Computed values

## NiSrBaF6 (space group P3m1)
rev-vdW-DF2+SOC results
remark: doubtful: it includes the strain energy of another functional's geometry
enthalpy of mixing ΔH_mix from the P-3m1 end members Ba2NiF6 and Sr2NiF6: 12.48 meV atom⁻¹

## Zn2La3Sr (space group P4/mmm), (1 0 1) face, 10.9 Å thick film
HSEsol results
vacuum work function: 3.05 eV

## Sn4Pd2Ir (space group R-3m), (11-20) face, 10.5 Å thick film
rev-vdW-DF2 results
vacuum work function: 4.64 eV

## PtGeSb (space group P2_1/c)
DFT (PBEsol) results
formation energy per atom: -0.46 eV per atom